First-principles data

Q: What does harmonic transition-state theory on rev-vdW-DF2 give for the reaction Ir(CH2CHCHCH2)(Cp)* → Ir(Cp)* + CH2CHCHCH2* on Ir(111) precovered with 7.4 O per nm² (1.61 nm² cell) (remark: this method missed its lab check on clean surfaces' barriers; DFT didn't follow the whole path; may be too fast, as any rise to the separated fragments isn't counted)?
A: The log10 of the rate constant of the forward reaction in s⁻¹ at 200 °C is 3.2, the log10 of the rate constant of the forward reaction in s⁻¹ at 300 °C is 5.0, the log10 of the rate constant of the forward reaction in s⁻¹ at 400 °C is 6.3 and the log10 of the reactive sticking coefficient at 300 °C, neglecting site blocking by the layer is -3.4.

Task: estimate the r²SCAN+rVV10 result for the reaction Nb-O + HCl → Nb-Cl + H-O of one molecule with one Nb-O bond in amorphous Nb2O5 (at one 1.79 Å bond picked for a low transition state, with the attacked Nb bonded to 6 O, and the leaving O to 2 Nb at an angle of 144° to the bond, in the product) (remark: a learned potential made the glass; other bonds change too; the molecule falls apart with no barrier; the attacked bond doesn't fully break).
Answer: Bader charge on the attacked Nb atom 2.86 e, Bader charge on the leaving O atom -1.26 e, atoms-in-molecules (AIM) net charge of the molecule's chlorine -0.63 e and AIM charge on the hydrogen atom being transferred 0.64 e

Q: What does r²SCAN molecular dynamics give for one impact of a neutral 25 eV H atom on bare alpha-quartz SiO₂(0001) capped by Si–O–Si bridges (incident along the normal, aimed at a point 0.1 Å from the highest Si atom, on a line that passes 1.57 Å from O at the top and 1.51 Å from O 0.1 Å below the top, slab at 0 K, depths below the host's highest atom, negative above it) (remark: the pseudopotentials make the closest collision's repulsion too low; one trajectory, not a mean)?
A: The nearest-neighbor distance of the projectile at t = 5.8 fs is 1.54 Å, the nearest-neighbor distance of the projectile at t = 6.8 fs is 1.89 Å, the nearest-neighbor distance of the projectile at t = 7.7 fs is 2.36 Å and the nearest-neighbor distance of the projectile at t = 8.7 fs is 2.90 Å.

Task: estimate the RPBE//rev-vdW-DF2 result for the reaction HCOOH* → HCOO* + H* on Rh(111) precovered with 1.3 hfac per nm² (1.57 nm² cell, hfac: hexafluoroacetylacetonate).
Answer: energy barrier for the surface reaction from the adsorbed initial state 0.57 eV and E_a of the reverse step, with the products adsorbed apart as the reference 0.97 eV

Q: What does r²SCAN+rVV10 give for the reaction Ti(OiPr)4 → Ti(OiPr)3* + OiPr* (dissociative adsorption) on adsorbate-free monoclinic HfO₂(1̄11) (1.31 nm² cell)?
A: The d_Ti-O (new bond, final state) is 2.13 Å and the d_O-Hf (new bond, final state) is 2.00 Å.

Task: estimate the r²SCAN on HSE06 geometries result for the Zn-Mn pair (Zn(Ga)–Mn(Ga)) in wurtzite GaN (charge -1, spin 2, about Cs symmetry, nucleus: N with 1 Mn at 1.89 Å, 2 Ga at 1.91 Å and 1 Zn at 2.09 Å, 1.89 Å from the atom with the most spin) (remark: in a test radical the isotropic part was over 25% off the all-electron value).
Answer: ¹⁴N isotropic hyperfine coupling constant -0.18 MHz and ¹⁴N anisotropic hyperfine constant b (A∥ = a + 2b) -1.84 MHz

Task: estimate the rev-vdW-DF2 result for (CH₃)₃CN-precovered Mo(110) (2.9 (CH₃)₃CN per nm²) with adsorbed CH₂ (1.75 nm² cell) (remark: this method missed its lab check on clean surfaces; the clean surface's cell may differ in width).
Answer: E_ads − E_ads(clean surface), positive if weaker 0.13 eV

Q: What does LAK on r²SCAN geometries give for an O atom (bonded to 1 In and 3 Zn; 2.69 Å from the defect) at interstitial H (charge -1; as H on metal; nearest metals Zn at 1.6 Å, Zn at 1.7 Å, Zn at 2.0 Å, Zn at 2.6 Å and Zn at 3.4 Å) in indium zinc oxide (amorphous, 1 In per 3 Zn) (remark: such values missed their lab check; a learned potential made the glass; usually not the lowest form at this charge)?
A: The ¹⁷O NMR quadrupolar coupling parameter C_Q is -2.09 MHz.